First-principles data

[r²SCAN+rVV10] Ge(100)-(2×1) with singly Cl-capped dimer atoms and 6.3 O/nm² adsorbed, reaction O(g) → O(surface), 1.28 nm² cell (remark: this method missed its lab check on metals; a rebuilt layer, which a real surface needn't reach): mean reaction energy (from zero up to this coverage) = -5.36 eV